Formula & Space group & Theory & Remark & ΔH$_{mix}$ relative to TlAsTe$_{2}$ (R$\bar{3}$m) and TlSbTe$_{2}$ (R$\bar{3}$m) [meV per atom] \\
\hline
Tl$_{3}$SbAs$_{2}$Te$_{6}$ & C2/m & Hartree-Fock & doubtful: it includes the strain energy of another functional's geometry & 4.900 \\